Simulation summary

Crystal  Symmetry  System  Theory  Remark  Result  experiment
InGa2AlP4  Pm  (010)-plane biaxial strain: +0.5%  CHGNet 0.3.0 (machine-learned potential)  -  atomic volume 21.9 Å³ per atom  -
InGaBN3  Cm  -  HSE06@PBE  -  calculated lowest direct band-gap energy E_dir 2.282 eV  -
Li6CoSn2  P-62m  -  PET-OMat-S (machine-learned potential)  -  isotropic shear modulus μ (Hill approximation) 17.71 GPa; E_VRH 44.82 GPa; C11 58.64 GPa; C12 19.75 GPa; C13 11.23 GPa; C33 86.74 GPa  -
GdYPt2Sn2  R3m  -  PBEsol  -  ρ 10.17 g/cm^3; average distance from each atom to its closest neighbor 2.839 Å; lattice parameter a 4.658 Å; lattice parameter c 22.78 Å; average nearest-neighbor distance at the 4-coordinate Sn site 2.851 Å  -
fcc nickel  -  +2.4% (111) biaxial strain, out-of-plane dimension fixed  PBE  -  net spin moment 0.62 μ_B/atom  unstrained Ni (Fm-3m): saturation moment per atom 0.616 μB (extrapolated to 0 K)
Sr2SnGeF8  P4mm  -  rVV10  -  atomic volume 15.4 Å³ per atom  -
GeS (germanium monosulfide)  -  two-dimensional crystal, uniaxial strain of -1.2% in the sheet plane, transverse to the shortest primitive vector  PBEsol  -  calculated energy gap 1.28 eV  -
In2CTe  R3m  (0001)-plane biaxial strain: +1%  PBEsol  -  perpendicular strain ε_⊥ along the (0001) normal -0.481 %  -
Sr2TiNbO6  P4/mmm  -  PBE  -  atomic volume 12.8 Å³ per atom  -
C15 TaCo2  Fd-3m  +1.2% uniaxial strain along [001]  PBE  -  ρ 12.95 g/cm^3; average distance from each atom to its closest neighbor 2.509 Å; shortest Co–neighbor distance in the first coordination shell 2.372 Å; longest Co–X distance (X = first-shell neighbor) 2.390 Å; mean transverse strain ε_trans -0.365 %  unstrained TaCo2 (α, MgZn2 type, P63/mmc): density 12.73 g/cm³ (X-ray density, X-ray diffraction)
PdNi3Si4  Pm  -2% axial strain in the [001] direction  GFN1-xTB (tight binding)  doubtful: it relaxed to a cell whose proportions differ from the given one's by over 8%  E_strained − E_unstrained 1.300 meV atom⁻¹; longitudinal stress in uniaxial tension (+) or compression (−) -1.575 GPa  -
CuTlO2  R-3m  at 6 GPa  PBE  -  Fermi-surface average of v_F 2.131 10⁵ m/s; near-E_F spin polarization 31.21 %  -
SnSi3CGe3  Cm  -  PET-MAD-S 1.6 (machine-learned potential)  -  bulk elastic modulus 88 GPa  -
W4Se5Te3  Cm  (100)-plane biaxial strain: +0.8%  rev-vdW-DF2  -  direction-averaged hole mass m_h (harmonic mean) 0.876 m₀  -
GeZr2O6  C222  -  r²SCAN  -  lowest zone-centre optic mode frequency (negative when imaginary) -37.74 cm-1  -
PtCu2  I4/mmm  -  r²SCAN  -  density of states within about 0.2 eV of the Fermi energy 0.332 states/eV per atom; Fermi-surface average of v_F 8.719 10⁵ m/s  -
Mn2FeO3  P2/m  (001)-plane biaxial strain: -1.5%  MACE-MPA-0 (machine-learned potential)  -  E_strained − E_unstrained 4.605 meV atom⁻¹; mean in-plane normal stress in the tension-positive convention -4.301 GPa  -
rock-salt TiN  Fm-3m  +3% uniaxial strain along [001], other dimensions held  GFN1-xTB (tight binding)  -  E_strained − E_unstrained 10.33 meV atom⁻¹; longitudinal stress in uniaxial tension (+) or compression (−) 9.753 GPa  -
VNbO4  Cmmm  spins ferromagnetic  HSE03  -  maximum spin magnetic moment on a single atom 1.475 Bohr magnetons  -
cubic CsO4Cl  -  -  GW (G0W0@PBEsol)  -  calculated lowest direct band-gap energy E_dir 8.632 eV  -
SiSn  Cm  -  PBE  -  formation enthalpy 0.14 eV atom⁻¹  -
HgZnTe2  P3m1  P3m1 configuration, 33% heteroatomic pairs  PBE  -  atomic volume 33.1 Å³ per atom  -
KAlRu2O6  Imm2  (001)-plane biaxial strain: -1%  r²SCAN  -  longest K–X distance (X = first-shell neighbor) 2.546 Å; perpendicular strain ε_⊥ along the (001) normal 0.893 %  -
Ga3AlN3Sb  P3m1  -  PET-OMAD-S (machine-learned potential)  -  C11 220.9 GPa; C12 88.85 GPa; C13 38.90 GPa; C33 157.9 GPa; C44 -106.7 GPa  -
NiClI  R3m  at 1 GPa  PBE+D3(BJ)  -  net spin moment 0.66 μ_B/atom  -
orthorhombic magnesium silicon nitride  Pna21  -  PBE  -  atomic volume 10.8 Å³ per atom  -
InGaTe3  P63/mmc  -  MACE-MPA-0 (machine-learned potential)  -  atomic volume 32.7 Å³ per atom  -
PbHfO3 (lead hafnate)  P4mm  -  MACE-MPA-0 (machine-learned potential)  -  E − E(Pm-3m) -22.31 meV atom⁻¹  -
LiInTe2 (lithium indium telluride)  R3m  -  PET-OMat-S (machine-learned potential)  -  lowest zone-centre optic mode frequency (negative when imaginary) 20.91 cm-1  -
Li3OCl (lithium oxychloride)  Pm-3m  (111)-plane biaxial strain: +2.25%  GW (G0W0@PBE)  -  calculated energy gap 6.99 eV  -
TaNb5AsP5  Cm  (010)-plane biaxial strain: +2.25%  PET-MAD-S 1.6 (machine-learned potential)  -  atomic volume 16.6 Å³ per atom  -
In2Al3NP4  R3m  on the lattice of In2Al3NAs4  PBEsol  -  average distance from each atom to its closest neighbor 2.346 Å; average nearest-neighbor distance at the 4-coordinate P site 2.491 Å  -